Computed values

Q: What does AFQMC give for SrPbO2 (P4/mmm, #123)?
A: The cohesive energy is 4.686 eV/atom.

Task: estimate the AFQMC result for antifluorite Be2C.
Answer: cohesive energy 5.177 eV/atom
Experimentally, it has a cohesive energy of 5.12 eV per atom (cubic, atomization energy from thermochemical data at 298 K).